formula, symmetry, case, theory, bulk elastic modulus [GPa]
Sc2BiS, R-3m, -, DFT-PBEsol, 84
PdCu2Ag, P4/mmm, -, DFT (r2SCAN), 151
CoIrAgAl3, I4/mmm, -, PET-OMat-S (machine-learned potential), 140
NiPt2Si3Zr3, P3m1, using the Ti3Pt2NiSi3 cell parameters, DFT-PBEsol, 269
Al4Pt3Ru, P4/mmm, -, HSE12s, 215
Al2Co4CrFe, R-3m, -, DFT-PBEsol, 217
La3RhS2, I4/mmm, -, PET-OMat-S (machine-learned potential), 73
Cd3PCl3, Pm, on the lattice of Cd3AsCl3, DFT (r2SCAN), 15
Gd2Au2In, P4/mbm, -, DFT (r2SCAN), 85
LiO2Sm, R-3m, -, MACE-MPA-0 (machine-learned potential), 93
AgCuN4Sb2, I-4, -, DFT-PBEsol, 133
KNa2O4P, I-42m, -, MACE-MPA-0 (machine-learned potential), 44